crystal; space group; system; functional; ionization energy [eV]
BiAlO3; Pcca; (001)-oriented surface, 19.6 Å thick; LDA; 5.82
Ge; P43212; (100) surface, 8.9 Å film, hydrogen-capped; r2SCAN; 5.14